{"formula": "monoclinic zirconium dioxide", "case": "Re_{Zr} defect, total magnetic moment 2 μB for q = +1 and 3 μB for q = 0", "xc": "hybrid DFT (HSE06)", "mass-weighted atomic displacement between the relaxed +1 and 0 charge states [amu^½ Å]": 4.19, "ΔR_max between charge states +1 and 0 [Å]": 0.44}